Relaxed structures from a DFT study of O2 adsorbed on Rh(111) precovered with 1.3 hfac per nm²

They can include metastable forms and reference structures, such as a clean host or a free molecule. Learned potentials proposed many of the starting structures, and made any amorphous part.

A slab (C10F12H2O6Rh100), relaxed in rev-vdW-DF2 with the first 50 atoms held:
130
Lattice="13.4753 0 0 -6.7377 11.67 0 0 0 25" pbc="T T F"
Rh 0 1.556 6
Rh 2.695 1.556 6
Rh 5.39 1.556 6
Rh 8.085 1.556 6
Rh 10.78 1.556 6
Rh -1.347 3.89 6
Rh 1.348 3.89 6
Rh 4.043 3.89 6
Rh 6.738 3.89 6
Rh 9.433 3.89 6
Rh -2.695 6.224 6
Rh 0 6.224 6
Rh 2.695 6.224 6
Rh 5.39 6.224 6
Rh 8.085 6.224 6
Rh -4.043 8.558 6
Rh -1.347 8.558 6
Rh 1.348 8.558 6
Rh 4.043 8.558 6
Rh 6.738 8.558 6
Rh -5.39 10.892 6
Rh -2.695 10.892 6
Rh 0 10.892 6
Rh 2.695 10.892 6
Rh 5.39 10.892 6
Rh 1.348 0.778 8.2
Rh 4.043 0.778 8.2
Rh 6.738 0.778 8.2
Rh 9.433 0.778 8.2
Rh 12.128 0.778 8.2
Rh 0 3.112 8.2
Rh 2.695 3.112 8.2
Rh 5.39 3.112 8.2
Rh 8.085 3.112 8.2
Rh 10.78 3.112 8.2
Rh -1.347 5.446 8.2
Rh 1.348 5.446 8.2
Rh 4.043 5.446 8.2
Rh 6.738 5.446 8.2
Rh 9.433 5.446 8.2
Rh -2.695 7.78 8.2
Rh 0 7.78 8.2
Rh 2.695 7.78 8.2
Rh 5.39 7.78 8.2
Rh 8.085 7.78 8.2
Rh -4.043 10.114 8.2
Rh -1.347 10.114 8.2
Rh 1.348 10.114 8.2
Rh 4.043 10.114 8.2
Rh 6.738 10.114 8.2
Rh 1.339 2.333 10.348
Rh 4.046 2.334 10.347
Rh -1.351 6.999 10.349
Rh -4.036 11.666 10.347
Rh 6.743 2.337 10.351
Rh 9.434 2.337 10.37
Rh 12.103 2.314 10.369
Rh -0.005 4.665 10.35
Rh 2.69 4.676 10.351
Rh 5.402 4.678 10.355
Rh 8.111 4.668 10.422
Rh 10.778 4.662 10.361
Rh 1.319 6.999 10.41
Rh 4.041 7.006 10.355
Rh 6.75 7.005 10.376
Rh 9.426 6.978 10.399
Rh -2.695 9.33 10.358
Rh 0.001 9.329 10.361
Rh 2.697 9.329 10.358
Rh 5.41 9.321 10.393
Rh 8.086 9.327 10.36
Rh -1.354 11.643 10.429
Rh -6.729 11.653 10.389
Rh 1.347 11.667 10.351
Rh 4.029 11.66 10.418
Rh 0.009 1.58 12.516
Rh 2.702 1.62 12.507
Rh 5.378 1.591 12.52
Rh 8.052 1.603 12.512
Rh -1.306 3.874 12.548
Rh 1.37 3.897 12.512
Rh 4.045 3.91 12.521
Rh 6.71 3.897 12.525
Rh 2.683 6.225 12.518
Rh 5.355 6.22 12.519
Rh -2.679 6.296 12.538
Rh -4.02 8.571 12.548
Rh -1.34 8.601 12.51
Rh 4.054 8.558 12.523
Rh 5.39 10.889 12.525
Rh 10.788 1.556 12.584
Rh -0.024 6.231 12.591
Rh 8.087 6.236 12.574
Rh 1.36 8.543 12.601
Rh -2.715 10.924 12.595
Rh 0.004 10.946 12.599
Rh 2.667 10.914 12.59
Rh -5.387 10.983 12.552
Rh 9.456 3.895 12.742
Rh 6.747 8.583 12.764
O -1.445 5.95 14.246
O -4.146 10.647 14.243
O 1.344 10.633 14.202
O 1.316 9.232 14.442
C -1.653 4.589 14.467
C -4.342 9.281 14.472
O 10.471 1.849 14.564
O 7.793 6.538 14.563
C 10.365 4.296 14.666
C 7.679 8.982 14.681
C 9.808 2.976 14.757
C 7.121 7.661 14.758
H 9.793 5.104 15.141
H 7.119 9.782 15.181
F 7.85 1.701 15.272
F 5.17 6.379 15.297
F -2.09 9.089 15.291
F 0.565 4.545 15.379
C -0.704 4.1 15.578
C -3.39 8.83 15.594
F -0.653 2.758 15.679
C 8.578 2.785 15.659
F 7.751 3.851 15.668
C 5.898 7.467 15.669
F 5.068 8.534 15.68
F -3.492 7.518 15.875
F -3.674 9.512 16.731
F -1.113 4.586 16.775
F 8.982 2.561 16.927
F 6.312 7.254 16.936

A slab (C10F12H2O6Rh100), relaxed in rev-vdW-DF2 with the first 50 atoms held:
130
Lattice="13.4753 0 0 -6.7377 11.67 0 0 0 25" pbc="T T F"
Rh 0 1.556 6
Rh 2.695 1.556 6
Rh 5.39 1.556 6
Rh 8.085 1.556 6
Rh 10.78 1.556 6
Rh -1.347 3.89 6
Rh 1.348 3.89 6
Rh 4.043 3.89 6
Rh 6.738 3.89 6
Rh 9.433 3.89 6
Rh -2.695 6.224 6
Rh 0 6.224 6
Rh 2.695 6.224 6
Rh 5.39 6.224 6
Rh 8.085 6.224 6
Rh -4.043 8.558 6
Rh -1.347 8.558 6
Rh 1.348 8.558 6
Rh 4.043 8.558 6
Rh 6.738 8.558 6
Rh -5.39 10.892 6
Rh -2.695 10.892 6
Rh 0 10.892 6
Rh 2.695 10.892 6
Rh 5.39 10.892 6
Rh 1.348 0.778 8.2
Rh 4.043 0.778 8.2
Rh 6.738 0.778 8.2
Rh 9.433 0.778 8.2
Rh 12.128 0.778 8.2
Rh 0 3.112 8.2
Rh 2.695 3.112 8.2
Rh 5.39 3.112 8.2
Rh 8.085 3.112 8.2
Rh 10.78 3.112 8.2
Rh -1.347 5.446 8.2
Rh 1.348 5.446 8.2
Rh 4.043 5.446 8.2
Rh 6.738 5.446 8.2
Rh 9.433 5.446 8.2
Rh -2.695 7.78 8.2
Rh 0 7.78 8.2
Rh 2.695 7.78 8.2
Rh 5.39 7.78 8.2
Rh 8.085 7.78 8.2
Rh -4.043 10.114 8.2
Rh -1.347 10.114 8.2
Rh 1.348 10.114 8.2
Rh 4.043 10.114 8.2
Rh 6.738 10.114 8.2
Rh 1.337 2.326 10.345
Rh 8.091 4.67 10.345
Rh 4.042 6.998 10.348
Rh 6.747 7.008 10.347
Rh 2.708 0.007 10.413
Rh 10.772 0.005 10.369
Rh 4.026 2.322 10.384
Rh 6.737 2.326 10.35
Rh 9.433 2.325 10.355
Rh 12.102 2.323 10.387
Rh 0.005 4.646 10.391
Rh 2.678 4.654 10.38
Rh 5.412 4.651 10.386
Rh 10.769 4.669 10.407
Rh -4.035 7.011 10.368
Rh -1.364 6.982 10.372
Rh 1.344 7.002 10.354
Rh -5.359 9.329 10.39
Rh -2.696 9.335 10.363
Rh -0.003 9.33 10.353
Rh 5.395 9.343 10.351
Rh 2.693 9.353 10.384
Rh 1.339 11.644 10.409
Rh -6.729 11.666 10.354
Rh -1.342 11.666 10.351
Rh -0.036 1.54 12.504
Rh 5.383 1.603 12.515
Rh 8.05 1.552 12.544
Rh -1.342 3.889 12.524
Rh 4.096 3.94 12.51
Rh 9.427 3.957 12.532
Rh 0.022 6.231 12.524
Rh 2.705 6.244 12.525
Rh 5.388 6.254 12.514
Rh 8.055 6.274 12.504
Rh -1.308 8.538 12.547
Rh 1.364 8.541 12.52
Rh 4.054 8.548 12.518
Rh 6.724 8.575 12.52
Rh -5.389 10.902 12.52
Rh 5.41 10.88 12.509
Rh -2.69 10.972 12.549
Rh 2.679 1.607 12.636
Rh 6.766 3.918 12.598
Rh -2.678 6.236 12.583
Rh -0.032 10.894 12.59
Rh 2.68 10.885 12.585
Rh 10.763 1.569 12.745
Rh 1.367 3.897 12.65
Rh -4.026 8.582 12.754
O 8.183 3.622 14.235
O -1.448 10.614 14.248
O 2.358 2.143 14.493
C 8.385 2.259 14.466
O 1.684 3.342 14.498
C -1.646 9.25 14.465
O -3.04 6.511 14.564
O 3.019 11.189 14.563
C 9.842 1.968 14.668
C -3.101 8.96 14.676
C 10.411 0.652 14.753
C -3.68 7.649 14.763
H 10.398 2.776 15.16
H -3.65 9.769 15.173
F 6.139 2.093 15.305
F 7.8 6.431 15.281
F 0.588 9.163 15.335
F 5.638 11.061 15.295
F 12.469 1.552 15.639
C 7.438 1.791 15.586
C -0.687 8.76 15.567
C 11.644 0.48 15.656
F -0.677 7.418 15.693
C 8.564 7.485 15.668
F 7.771 8.583 15.69
F 7.513 0.472 15.819
F 7.75 2.434 16.74
F -1.059 9.281 16.763
F 11.245 0.288 16.93
F 8.966 7.245 16.934

A slab (C10F12H2O6Rh100), relaxed in rev-vdW-DF2 with the first 50 atoms held:
130
Lattice="13.4753 0 0 -6.7377 11.67 0 0 0 25" pbc="T T F"
Rh 0 1.556 6
Rh 2.695 1.556 6
Rh 5.39 1.556 6
Rh 8.085 1.556 6
Rh 10.78 1.556 6
Rh -1.347 3.89 6
Rh 1.348 3.89 6
Rh 4.043 3.89 6
Rh 6.738 3.89 6
Rh 9.433 3.89 6
Rh -2.695 6.224 6
Rh 0 6.224 6
Rh 2.695 6.224 6
Rh 5.39 6.224 6
Rh 8.085 6.224 6
Rh -4.043 8.558 6
Rh -1.347 8.558 6
Rh 1.348 8.558 6
Rh 4.043 8.558 6
Rh 6.738 8.558 6
Rh -5.39 10.892 6
Rh -2.695 10.892 6
Rh 0 10.892 6
Rh 2.695 10.892 6
Rh 5.39 10.892 6
Rh 1.348 0.778 8.2
Rh 4.043 0.778 8.2
Rh 6.738 0.778 8.2
Rh 9.433 0.778 8.2
Rh 12.128 0.778 8.2
Rh 0 3.112 8.2
Rh 2.695 3.112 8.2
Rh 5.39 3.112 8.2
Rh 8.085 3.112 8.2
Rh 10.78 3.112 8.2
Rh -1.347 5.446 8.2
Rh 1.348 5.446 8.2
Rh 4.043 5.446 8.2
Rh 6.738 5.446 8.2
Rh 9.433 5.446 8.2
Rh -2.695 7.78 8.2
Rh 0 7.78 8.2
Rh 2.695 7.78 8.2
Rh 5.39 7.78 8.2
Rh 8.085 7.78 8.2
Rh -4.043 10.114 8.2
Rh -1.347 10.114 8.2
Rh 1.348 10.114 8.2
Rh 4.043 10.114 8.2
Rh 6.738 10.114 8.2
Rh 9.429 2.33 10.348
Rh 8.082 4.662 10.325
Rh 1.35 11.662 10.347
Rh 2.683 0.008 10.356
Rh 5.395 -0.001 10.355
Rh 13.448 0.019 10.434
Rh 1.338 2.344 10.38
Rh 4.045 2.334 10.359
Rh 6.761 2.32 10.399
Rh 12.119 2.337 10.42
Rh 0 4.66 10.357
Rh 2.689 4.662 10.377
Rh 5.402 4.662 10.376
Rh 10.771 4.663 10.37
Rh -1.343 6.993 10.363
Rh 1.354 6.995 10.35
Rh 4.049 7.013 10.38
Rh 6.755 6.999 10.376
Rh 9.44 6.984 10.414
Rh -5.394 9.345 10.355
Rh -2.693 9.33 10.353
Rh 0.009 9.329 10.354
Rh 2.717 9.324 10.37
Rh 5.393 9.346 10.372
Rh 4.048 11.665 10.357
Rh 2.722 1.545 12.519
Rh 5.392 1.547 12.527
Rh 10.74 1.604 12.527
Rh -1.433 3.889 12.52
Rh 4.06 3.888 12.524
Rh 9.359 3.932 12.546
Rh 2.705 6.231 12.51
Rh 5.37 6.226 12.518
Rh -4.021 8.591 12.524
Rh -1.348 8.582 12.517
Rh 1.332 8.552 12.523
Rh 6.757 8.579 12.513
Rh -5.378 10.908 12.528
Rh -2.701 10.898 12.524
Rh -0.031 10.88 12.516
Rh 8.083 1.516 12.584
Rh -0.017 1.595 12.602
Rh 6.72 3.907 12.601
Rh -2.684 6.226 12.583
Rh 0.013 6.261 12.591
Rh 8.069 6.287 12.597
Rh 4.029 8.558 12.59
Rh 2.645 10.858 12.552
Rh 1.384 3.917 12.698
Rh 5.368 10.897 12.742
O 9.523 1.264 14.235
O 8.069 4.17 14.187
O -1.677 5.013 14.288
O 8.073 5.575 14.425
O -0.135 2.365 14.532
C -0.444 5.557 14.521
C 3.002 11.577 14.468
O 4.378 8.845 14.568
C 0.85 3.242 14.698
C 0.746 4.687 14.657
C 4.461 11.296 14.667
C 5.03 9.981 14.756
H 11.761 0.441 15.144
H 1.581 5.204 15.139
F 2.398 1.466 15.209
F 6.997 8.722 15.284
F -1.497 7.547 15.368
F 0.782 11.494 15.376
C 1.975 2.701 15.603
F 3.065 3.504 15.648
C -0.515 6.646 15.606
F 7.086 10.881 15.647
C 2.064 11.098 15.591
F 0.653 7.322 15.716
F 2.061 9.762 15.738
C 6.264 9.807 15.656
F -0.773 6.082 16.809
F 2.453 11.641 16.772
F 1.51 2.571 16.863
F 5.867 9.602 16.93

A slab (C10F12H2O4Rh100), relaxed in rev-vdW-DF2 with the first 50 atoms held:
128
Lattice="13.4753 0 0 -6.7377 11.67 0 0 0 25" pbc="T T F"
Rh 0 1.556 6
Rh 2.695 1.556 6
Rh 5.39 1.556 6
Rh 8.085 1.556 6
Rh 10.78 1.556 6
Rh -1.347 3.89 6
Rh 1.348 3.89 6
Rh 4.043 3.89 6
Rh 6.738 3.89 6
Rh 9.433 3.89 6
Rh -2.695 6.224 6
Rh 0 6.224 6
Rh 2.695 6.224 6
Rh 5.39 6.224 6
Rh 8.085 6.224 6
Rh -4.043 8.558 6
Rh -1.347 8.558 6
Rh 1.348 8.558 6
Rh 4.043 8.558 6
Rh 6.738 8.558 6
Rh -5.39 10.892 6
Rh -2.695 10.892 6
Rh 0 10.892 6
Rh 2.695 10.892 6
Rh 5.39 10.892 6
Rh 1.348 0.778 8.2
Rh 4.043 0.778 8.2
Rh 6.738 0.778 8.2
Rh 9.433 0.778 8.2
Rh 12.128 0.778 8.2
Rh 0 3.112 8.2
Rh 2.695 3.112 8.2
Rh 5.39 3.112 8.2
Rh 8.085 3.112 8.2
Rh 10.78 3.112 8.2
Rh -1.347 5.446 8.2
Rh 1.348 5.446 8.2
Rh 4.043 5.446 8.2
Rh 6.738 5.446 8.2
Rh 9.433 5.446 8.2
Rh -2.695 7.78 8.2
Rh 0 7.78 8.2
Rh 2.695 7.78 8.2
Rh 5.39 7.78 8.2
Rh 8.085 7.78 8.2
Rh -4.043 10.114 8.2
Rh -1.347 10.114 8.2
Rh 1.348 10.114 8.2
Rh 4.043 10.114 8.2
Rh 6.738 10.114 8.2
Rh 4.043 2.339 10.347
Rh -1.356 6.996 10.348
Rh -4.043 11.666 10.346
Rh 8.084 0.004 10.354
Rh 10.789 0.009 10.386
Rh 1.34 2.335 10.352
Rh 6.743 2.339 10.352
Rh 9.434 2.34 10.371
Rh 12.109 2.321 10.368
Rh -0.006 4.662 10.351
Rh 2.691 4.674 10.354
Rh 5.404 4.677 10.358
Rh 8.11 4.666 10.424
Rh 10.777 4.662 10.363
Rh 1.316 6.989 10.395
Rh 4.043 7.004 10.356
Rh 6.75 7.003 10.378
Rh 9.426 6.976 10.4
Rh -2.701 9.328 10.354
Rh -0.005 9.336 10.353
Rh 2.703 9.337 10.354
Rh 5.415 9.319 10.393
Rh 8.086 9.325 10.362
Rh -6.724 11.654 10.389
Rh -1.377 11.658 10.395
Rh 8.053 1.542 12.517
Rh 0.007 1.576 12.518
Rh 2.705 1.616 12.509
Rh 5.385 1.577 12.521
Rh -1.304 3.873 12.548
Rh 1.373 3.9 12.516
Rh 4.049 3.905 12.52
Rh 6.717 3.881 12.528
Rh 2.68 6.233 12.522
Rh 5.353 6.221 12.521
Rh -2.676 6.294 12.537
Rh -1.315 8.607 12.51
Rh 1.359 8.579 12.526
Rh 4.03 8.565 12.528
Rh -0.005 10.901 12.522
Rh 2.683 10.877 12.522
Rh 5.395 10.889 12.523
Rh 10.784 1.544 12.582
Rh -0.018 6.238 12.603
Rh 8.089 6.23 12.574
Rh -4.014 8.566 12.551
Rh -2.718 10.922 12.598
Rh -5.388 10.98 12.551
Rh 9.451 3.878 12.742
Rh 6.747 8.575 12.765
O -1.448 5.945 14.247
O -4.148 10.643 14.244
C -1.654 4.583 14.467
C -4.344 9.277 14.473
O 10.486 1.839 14.566
O 7.8 6.532 14.562
C 10.363 4.285 14.662
C 7.676 8.976 14.68
C 9.813 2.962 14.755
C 7.124 7.653 14.758
H 9.787 5.09 15.135
H 7.113 9.775 15.18
F 7.881 1.657 15.302
F 5.177 6.365 15.298
F -2.101 9.106 15.323
F 0.56 4.548 15.388
C -0.707 4.098 15.581
C -3.402 8.831 15.606
F -0.651 2.757 15.685
C 8.589 2.764 15.663
F 7.74 3.813 15.656
C 5.907 7.45 15.673
F 5.075 8.517 15.7
F -3.493 7.518 15.883
F -3.708 9.508 16.743
F -1.123 4.584 16.778
F 9.001 2.574 16.935
F 6.329 7.227 16.937
